formula  system  theory  remark  ω_harm (intensity-weighted mean) [cm⁻¹]
amorphous SiO2 slab bearing 4.1 OH per square nanometer of surface  band of the umbrella of CH3 bonded to O (2 modes per cell) at the reacting site after the step O-H* + O-Hf(OMe)3* → (O)2Hf(OMe)2* + MeOH (earlier: Hf(OMe)4 monomer binds at O-H and loses OMe as MeOH), cell covering 1.5 square nanometres  rev-vdW-DF2  such values missed their lab check in r2SCAN+rVV10; one small patch, and a learned potential made the glass; the product may have lower forms  1426